Calculations on the (11-20) surface of Zn2AsBr (R3m) (6.1 Å film) with PBE+D3 (remark: doubtful: it includes the strain energy of another functional's geometry) yield a surface energy σ of 0.40 J m-2.
Calculations on a (110)-oriented surface of B3 aluminium antimonide (film thickness 8.7 Å) with SCAN (remark: doubtful: it includes the strain energy of another functional's geometry) yield a surface energy σ of 0.68 J m-2.